Q: What does PBEsol give for tetragonal BeZn2CdTe4 (P-42m)?
A: The lowest Γ-point phonon frequency excluding acoustic modes (imaginary reported as negative) is 45.40 cm⁻¹, the direction-averaged optical dielectric constant is 8.629 and the zero-frequency electronic refractive index (directional average) is 2.938.

Task: estimate the LDA result for TaAlPt4 (F-43m).
Answer: density of states N(E) averaged over approximately EF ± 0.2 eV 0.590 states/eV per atom